Simulation summary

compound, symmetry, case, functional, remark, result
Mo3Si, Pm-3n, "interstitial N, under 1 bar of N2, if no compound forms", PBEsol on rescaled r2SCAN geometries, not checked against measurements, "log₁₀ c_eq (dissolved N atoms per host atom, T = 100 °C) -32.8; log₁₀ c_eq (dissolved N atoms per host atom, T = 400 °C) -19.9; log₁₀ c_eq (dissolved N atoms per host atom, T = 800 °C) -13.8"
TaSi₂, "P6₂22, No. 180", "interstitial nitrogen, NH₃ and H₂ partial pressures of 1 bar each, compound formation neglected", r2SCAN+rVV10 on rescaled r2SCAN geometries, not checked against measurements, "log₁₀ c_eq (dissolved N atoms per host atom, T = 100 °C) -30.9; log₁₀ c_eq (dissolved N atoms per host atom, T = 400 °C) -16.7; log₁₀ c_eq (dissolved N atoms per host atom, T = 800 °C) -9.9"
Ta, "Im-3m, No. 229", "N–vacancy complex, exposed to N₂ gas at 1 bar, equilibrium vacancy population, compound formation suppressed", r2SCAN+rVV10 on rescaled r2SCAN geometries, not checked against measurements, "log₁₀ c_eq (dissolved N atoms per host atom, T = 800 °C) -2.1"
RuO2, P42/mnm, "interstitial N, N takes a site of O and pushes that atom out, under 1 bar each of NH3 and H2, if no compound forms", r2SCAN, "not checked against measurements; run without spin, though r2SCAN would give the crystal moments", "log₁₀ c_eq (dissolved N atoms per host atom, T = 100 °C) -60.7; log₁₀ c_eq (dissolved N atoms per host atom, T = 400 °C) -32.9; log₁₀ c_eq (dissolved N atoms per host atom, T = 800 °C) -19.8"